Computed values

At the r²SCAN+U shifted to the HSE06 gap level, Ba4 Co3 O12 Y1 (Cm, No. 8) shows a theoretical E$_{onset}$ − E$_g$ of 0.09 eV, an E$_{onset}$ (direct absorption, α = 10/μm) of 2.33 eV, a direct optical absorption coefficient α at λ = 589 nm of 4.8 per μm and an ideal solar cell efficiency for a 0.5 μm thick absorber with direct absorption only of 26.4 %.